Calculated properties

[rev-vdW-DF2] Rb2TlTaSe4 (space group I-42m): formation enthalpy = -0.97 eV atom⁻¹
[r2SCAN] Ga5PBi2Sb2 (space group R3m): formation enthalpy = -0.13 eV atom⁻¹
[r2SCAN] Y3AlSb4 (space group R3m): formation enthalpy = -0.64 eV atom⁻¹
[SG4] CaAuH3 (space group R3m): formation enthalpy = -0.26 eV atom⁻¹
[SOGGA] SrLaAgSSe2 (space group Cmcm) (remark: doubtful: it includes the strain energy of another functional's geometry): formation enthalpy = -1.56 eV atom⁻¹
[r2SCAN+SOC] HfCuCd (space group P4/nmm): formation enthalpy = 0.15 eV atom⁻¹
[PET-MAD-S 1.6 (machine-learned potential)] Al5PAs4 (space group Imm2): formation enthalpy = -0.64 eV atom⁻¹
[MACE-MPA-0 (machine-learned potential)] MgScIrSi (space group F-43m): formation enthalpy = -0.52 eV atom⁻¹
[HSE06] Ca2MgNi2 (space group Immm): formation enthalpy = -0.11 eV atom⁻¹
[PBEsol] ordered Ca2PCl0.5Br0.5 (space group P2/m): formation enthalpy = -1.68 eV atom⁻¹
[PBEsol] Mg6S5Se (space group P-3m1): formation enthalpy = -1.45 eV atom⁻¹
[OFR2] Mg2SiSe4 (space group Fd-3m): formation enthalpy = -0.84 eV atom⁻¹
[vdW-DF3-opt1] La10PN (space group P2/m) (remark: doubtful: it includes the strain energy of another functional's geometry): formation enthalpy = -0.45 eV atom⁻¹
[PBEsol] Ba2Ir (space group P6_3mc): formation enthalpy = -0.05 eV atom⁻¹
[r2SCAN] BaCuGe2 (space group R-3m): formation enthalpy = -0.37 eV atom⁻¹
[PBEsol] BeTa (space group Cmcm): formation enthalpy = -0.16 eV atom⁻¹
[HSE06] CdSc3O (space group Pm-3m): formation enthalpy = -1.45 eV atom⁻¹
[r2SCAN+D3(BJ)] MgAl2Se4 (space group P-42m): formation enthalpy = -1.14 eV atom⁻¹
[SevenNet-0 (machine-learned potential)] Sr3In2O5Se (space group P4/mmm): formation enthalpy = -2.05 eV atom⁻¹
[r2SCAN] BaNaAuF6 (space group C2): formation enthalpy = -2.51 eV atom⁻¹
[SevenNet-l3i5 (machine-learned potential)] Cs2PbF2Cl2 (space group I4/mmm): formation enthalpy = -2.19 eV atom⁻¹
[HSE06] ordered Cd0.2Hg0.4Zn0.4Te (space group R3m): formation enthalpy = -0.46 eV atom⁻¹
[HSE06] Cd2PtAg (space group Pmmm) (remark: doubtful: it includes the strain energy of another functional's geometry): formation enthalpy = -0.27 eV atom⁻¹
[HSE06] K2ZnSnSeTe3 (space group Cm): formation enthalpy = -0.73 eV atom⁻¹